LDA run on anti-CdI2-type Ti2O (P-3m1), +2% uniaxial strain along [1-100] (remark: without LO-TO splitting) finished: ω_max(Γ) = 525 cm^-1
MACE-MPA-0 (machine-learned potential) run on YBiO4 (P2/c) finished: volume = 13.9 Å^3/atom
r2SCAN run on V5Si (Cmmm), at 1.5 GPa finished: longest V bond length in the first coordination shell = 3.114 Å, volume change = -0.736 %
r2SCAN+SOC run on tetragonal Nb3Rh2Ti (No. 99) finished: formation enthalpy = -0.35 eV atom⁻¹
PBEsol run on orthorhombic Gd2GeNi2Si5 (No. 38) (remark: without LO-TO splitting) finished: ω_max(Γ) = 413 cm^-1
SG4 run on cubic Nb3Rh (No. 223) finished: formation enthalpy = -0.29 eV atom⁻¹
r2SCAN run on orthorhombic BiO2SeY (No. 63) finished: average electron effective mass = 0.59 mₑ
HSE06 run on cubic Ba2HfO6Zr (No. 225), (001)-plane biaxial strain: -3% finished: calculated E_g (direct) = 4.889 eV, E_strain = 35.10 meV per atom, average in-plane stress (σ_xx + σ_yy)/2 (tensile > 0) = -13.37 GPa
PBEsol run on hexagonal PbSeSnTe (No. 186) finished: calculated E_g = 0.40 eV
PBEsol+SOC run on hexagonal AuHf4N2Zn (No. 187) finished: calculated E_g = 0.00 eV
PBEsol run on monoclinic InK2O4Sc (No. 10) finished: average electron effective mass = 0.36 mₑ
HSE06 run on trigonal Cd2CuPt3 (No. 164) finished: formation enthalpy = -0.23 eV atom⁻¹
HSE06 run on tetragonal GeTiZr (No. 139) finished: calculated E_g = 0.00 eV
BEEF-vdW run on hexagonal Br2IK (No. 194) (remark: without LO-TO splitting) finished: ω_max(Γ) = 191 cm^-1
N12-SX run on rhombohedral Na4P2Ra (No. 166), -3% strain applied along the [1-100] axis finished: calculated E_g = 1.38 eV
MACE-MPA-0 (machine-learned potential) run on CoAg7 (I4/mmm) (remark: not the ground state) finished: volume = 17.2 Å^3/atom
OFR2 run on orthorhombic AlCoIrTi (No. 47), at the lattice parameters of TiCoNiAl finished: magnetic moment per atom = 0.24 μB per atom
mTASK run on InGaBAlAs4 (Pm) finished: calculated E_g = 0.51 eV
Stillinger-Weber (force field) run on orthorhombic CdHg2Se2Te (No. 36) finished: lowest q = 0 optical phonon frequency ν_opt (minus sign if imaginary) = 47.73 cm^-1
PBEsol run on rhombohedral Al3Ga4N7 (No. 160) (remark: without LO-TO splitting) finished: ω_max(Γ) = 812 cm^-1
PBE0-1/3+SOC run on YVSe4 (I41/a) finished: volume = 24.8 Å^3/atom
PBEsol run on tetragonal Al4RuY5 (No. 123), at the lattice parameters of Sc5RuAl4 finished: DOS near E_F (about ±0.2 eV) = 0.276 states/eV per atom
PBEsol run on tetragonal Al2Co3V (No. 123) finished: isotropic aggregate V_S = 3.636 km s⁻¹, θ_D from the mean sound velocity = 536.8 K
r2SCAN run on orthorhombic Al6Ga3Hf2Zr (No. 69), at 4 GPa finished: DOS near E_F (about ±0.4 eV) = 0.282 states/eV per atom